DFT results

Compound & Symmetry & Theory & Result \\
\hline
β-KBiP2Se6 & - & r2SCAN+rVV10 & bulk modulus 21 GPa \\
monoclinic ordered LaI0.5Cl2.5 & Pm & r2SCAN+rVV10 & band centre from the valence band top (filled shells, Cl 3p) -2.19 eV \\
orthorhombic copper(II) selenate & C2221 & HSE06 hybrid DFT & calculated least direct gap 3.88 eV \\
tetragonal Sc3Co2Cu & P4/mmm & r2SCAN meta-GGA & mean Bader charge (Sc) 1.45 e; mean Bader charge (Co) -1.50 e; mean Bader charge (Cu) -1.34 e \\
Bi3S4 & R-3m & r2SCAN+rVV10 & absorption of a small sphere in water (400 to 700 nm) 5.9 μm²/μm³; absorption of a small sphere in water (700 to 1350 nm) 9.0 μm²/μm³ \\
monoclinic TlAgZrTe3 & P21/m & r2SCAN+rVV10 & energy of formation -0.67 eV per atom \\
C13H9ClN4OS & P-1 & r2SCAN+rVV10 shifted to the HSE06 gap & refractive index at long wavelengths 1.87; electronic permittivity 3.51; refractive index at 589 nm 1.94; birefringence at long wavelengths 0.290; birefringence at 589 nm 0.352; Abbe number 16 \\
Ir2CuB & Cmcm & r2SCAN meta-GGA & mean Bader basin volume (Ir) 15.7 Å³; mean Bader basin volume (Cu) 10.2 Å³; mean Bader basin volume (B) 5.7 Å³ \\
monoclinic La8FeAg2 & C2/m & r2SCAN meta-GGA & nearest neighbours (La–Fe) 2.78 Å; nearest neighbours (La–Ag) 3.13 Å \\
TlCuBr5 & C2/c & r2SCAN+U+rVV10 & calculated band gap 0.34 eV \\
SrAuBi & P63/mmc & r2SCAN+rVV10 & interband ε2 (3 eV) 11; interband ε2 (5 eV) 6.0 \\
orthorhombic FeBr2F2 & Cmmm & r2SCAN+U+rVV10 & energy of formation -1.44 eV per atom \\